DFT results

HSE06 predicts that Nb$_{4}$FeIr$_{3}$ in I4/mmm has a mean atomic volume of 15 Å^3/atom.
r2SCAN+rVV10 predicts that AuCd$_{2}$SnBi in P3m1 has a mean atomic volume of 26 Å^3/atom.
r²SCAN predicts that La3Hg3Sb4 in I-43d has a mean atomic volume of 29 Å^3/atom.
rev-vdW-DF2 predicts that NbMoS$_{4}$ in R3m (pressurized to 1.5 GPa) has a mean atomic volume of 18 Å^3/atom.